Computed values

Crystal & Symmetry & Method & Result & experiment \\
\hline
CsGdMnTe3 & Cmcm & r2SCAN+rVV10 shifted to the HSE06 gap & refractive index n along [100] at λ = 589 nm 2.93; b-axis refractive index at 589 nm 2.57; index of refraction along c at a wavelength of 589 nm 2.99 & - \\
BiInNi2Hf2 & I-42d & r2SCAN shifted to the HSE06 gap + SOC & refractive index perpendicular to the c axis at 589 nm 4.50; index of refraction along c at a wavelength of 589 nm 4.69 & - \\
Zn3P2O8 & P-1 & r2SCAN shifted to the HSE06 gap & index of refraction at 589 nm for light polarized 27° from the c-axis 1.69; n(589 nm) at 33° from the b axis 1.72; n(589 nm) at 59° from the b axis 1.73 & - \\
LaAcNpN4 & I4mm & r2SCAN shifted to the HSE06 gap & refractive index perpendicular to the c axis at 589 nm 3.29; index of refraction along c at a wavelength of 589 nm 3.44 & - \\
Na2CaHgF6 & R3 & r2SCAN shifted to the HSE06 gap & refractive index perpendicular to the c axis at 589 nm 1.49; index of refraction along c at a wavelength of 589 nm 1.48 & - \\
Sc2Cu2Sr3O5Se2 & I4/mmm & r2SCAN shifted to the HSE06 gap & refractive index perpendicular to the c axis at 589 nm 2.40; index of refraction along c at a wavelength of 589 nm 2.35 & - \\
Mn-cordierite (Al4Mn2Si5O18) & - & r2SCAN+U shifted to the HSE06 gap & refractive index n along [100] at λ = 589 nm 1.55; b-axis refractive index at 589 nm 1.55; index of refraction along c at a wavelength of 589 nm 1.53 & refractive index = 1.537 (cordierite, single crystal, at 589 nm, least principal value) \\
C12H7N2O7Pr & Cc & r2SCAN+rVV10 shifted to the HSE06 gap & index of refraction at 589 nm for light polarized 12° from the c-axis 1.64; real part of the refractive index at 589 nm with the electric field 33° off the a axis 2.16; b-axis refractive index at 589 nm 2.29 & - \\
α-HfSrSe3 & - & r2SCAN+rVV10 shifted to the HSE06 gap & refractive index n along [100] at λ = 589 nm 3.06; b-axis refractive index at 589 nm 3.49; index of refraction along c at a wavelength of 589 nm 3.06 & - \\
PtCdBi2O6 & R3 & r2SCAN shifted to the HSE06 gap & refractive index perpendicular to the c axis at 589 nm 2.79; index of refraction along c at a wavelength of 589 nm 2.69 & - \\
Ge & P43212 & r2SCAN shifted to the HSE06 gap & refractive index perpendicular to the c axis at 589 nm 6.73; index of refraction along c at a wavelength of 589 nm 5.95 & Ge (Fd-3m): refractive index = 4 (rounded); Ge (diamond, Fd-3m): refractive index = 4 (298 K) \\
SrMg30CrO32 & P4/mmm & r2SCAN+U shifted to the HSE06 gap & refractive index perpendicular to the c axis at 589 nm 1.72; index of refraction along c at a wavelength of 589 nm 1.73 & - \\
PuLaH2I4 & P-6m2 & r2SCAN+rVV10 shifted to the HSE06 gap & refractive index perpendicular to the c axis at 589 nm 2.25; index of refraction along c at a wavelength of 589 nm 2.17 & - \\
CsLaTa2O7 & P4/mmm & r2SCAN shifted to the HSE06 gap & refractive index perpendicular to the c axis at 589 nm 1.98; index of refraction along c at a wavelength of 589 nm 2.03 & - \\
Pu2F5 & C2/c & r2SCAN shifted to the HSE06 gap & real part of the refractive index at 589 nm with the electric field 24° off the a axis 0.74; b-axis refractive index at 589 nm 0.66; index of refraction at 589 nm for light polarized 13° from the c-axis 1.81 & - \\
Ca2As2O7 & P-1 & r2SCAN shifted to the HSE06 gap & real part of the refractive index at 589 nm with the electric field 44° off the a axis 1.75; index of refraction at 589 nm for light polarized 37° from the c-axis 1.77; real part of the refractive index at 589 nm with the electric field 46° off the a axis 1.79 & - \\